formula  case  theory  remark  ⁶⁹Ga quadrupolar coupling constant C$_{Q}$ [MHz]  ∫(ρ↑ − ρ↓) dV over the atom's Voronoi cell [electrons]
GaN (gallium nitride)  Fe$_{Ga}$-Be$_{Ga}$ associate, charge 0, spin 3, about C1 symmetry, nucleus: Ga with 4 N at 1.93 to 1.95 Å, 3.16 Å from the atom with the most spin  PBEsol on HSE06 geometries  a state with opposed spins is lower; not HSE06's ground state; not a gapped ground state in this method  11.2  0.012